We ran r2SCAN on an ordered alloy with Be on 1 of 8 In sites in InP in F-43m (neutral In7BeP8 cell of symmetry F-43m, in shear on (111) along [11-2], other stresses relaxed) and found that its strain along the plane normal under 39.4% shear is -1.9 %. When BaF2 in Fm-3m (fluorite-type structure, in shear on (111) along [11-2], other stresses relaxed) is calculated with r2SCAN, the strain along the plane normal under 1.4% shear is 0.0 %, the strain along the plane normal under 3.5% shear is 0.0 %, the strain along the plane normal under 7% shear is 0.0 %, the strain along the plane normal under 10.5% shear is 0.0 %, the strain along the plane normal under 14% shear is 0.1 % and the strain along the plane normal under 17.5% shear is 0.2 %. When Ni (nickel) in Fm-3m (under (111)[1-10] shear, all other stress components relaxed) is calculated with PBEsol, the strain along the plane normal under 15.8% shear is 1.5 % and the strain along the plane normal under 17.5% shear is 1.7 %. When ZrN (zirconium(III) nitride) in Fm-3m (under (001)[100] shear, all other stress components relaxed) is calculated with r2SCAN, the strain along the plane normal under 35% shear is 10.3 %. We ran r2SCAN on AlAs (aluminium arsenide) in F-43m ((111)[11-2] shear superimposed on a constant hydrostatic tensile stress of 2 GPa, other stress components relaxed, stress and strain relative to the hydrostatic state) and found that its strain along the plane normal under 42% shear is -2.2 %, its strain along the plane normal under 45.5% shear is -2.7 %, its strain along the plane normal under 49% shear is -3.3 % and its strain along the plane normal under 52.5% shear is -3.7 %. When LiTaO3 in R3c (LiNbO3-type structure, in biaxial tension in (11-20), equal strains in the plane, free along its normal) is calculated with r2SCAN, the perpendicular strain ε⊥ at an in-plane biaxial strain of 0.8% is -0.5 %, the perpendicular strain ε⊥ at an in-plane biaxial strain of 2% is -1.1 %, the perpendicular strain ε⊥ at an in-plane biaxial strain of 4% is -2.1 % and the perpendicular strain ε⊥ at an in-plane biaxial strain of 6% is -3.0 %. When Ru (elemental ruthenium) in Fm-3m (biaxial tension, εxx = εyy, σzz = 0, z ⊥ (100)) is calculated with r2SCAN (remark: run without spin, though a magnetic state lies lower at the highest stress; past the first instability in r2SCAN), the perpendicular strain ε⊥ at an in-plane biaxial strain of 6% is -5.0 %, the perpendicular strain ε⊥ at an in-plane biaxial strain of 8% is -6.6 %, the perpendicular strain ε⊥ at an in-plane biaxial strain of 10% is -8.5 %, the perpendicular strain ε⊥ at an in-plane biaxial strain of 11.3% is -10.0 %, the perpendicular strain ε⊥ at an in-plane biaxial strain of 12% is -10.9 % and the perpendicular strain ε⊥ at an in-plane biaxial strain of 12.5% is -11.7 %. When TaN (tantalum(III) nitride) in P-62m (ε phase, (11-20)[0001] shear, other stress components relaxed) is calculated with r2SCAN, the strain along the plane normal under 1.4% shear is 0.0 %, the strain along the plane normal under 3.5% shear is 0.1 %, the strain along the plane normal under 7% shear is 0.4 %, the strain along the plane normal under 10.5% shear is 0.8 %, the strain along the plane normal under 14% shear is 1.5 % and the strain along the plane normal under 17.5% shear is 2.4 %. When CoFe (equiatomic cobalt-iron) in Pm-3m (under (110)[1-11] shear, all other stress components relaxed) is calculated with PBEsol, the strain along the plane normal under 17.5% shear is 1.5 %, the strain along the plane normal under 19.2% shear is 1.7 % and the strain along the plane normal under 21% shear is 1.9 %. When TiO2 in P42/mnm (rutile-type structure, in shear on (001) along [010], other stresses relaxed) is calculated with r2SCAN (remark: past the first instability in r2SCAN), the strain along the plane normal under 24.5% shear is -1.2 %, the strain along the plane normal under 28% shear is -1.9 %, the strain along the plane normal under 31.5% shear is -3.2 % and the strain along the plane normal under 33.2% shear is -4.1 %.